Simulation summary

tetragonal Zr4FeCu3 (space group P4/mmm); PBEsol+DMFT; maximum PM-phase persistent d-shell moment: 0.689 μ_B; largest unscreened (instantaneous) d-shell local moment: 1.830 μ_B
tetragonal Ni8Si (space group I4/mmm); PBEsol+DMFT; maximum PM-phase persistent d-shell moment: 0.195 μ_B; largest unscreened (instantaneous) d-shell local moment: 1.025 μ_B
Ti3CrN4 (space group R-3m); PBEsol+DMFT; maximum PM-phase persistent d-shell moment: 1.816 μ_B; largest unscreened (instantaneous) d-shell local moment: 2.385 μ_B
cubic Cr3Ge (space group Pm-3n), Pb_Cr center, 1/24 substitution; PBEsol+DMFT; maximum PM-phase persistent d-shell moment: 0.436 μ_B; largest unscreened (instantaneous) d-shell local moment: 2.026 μ_B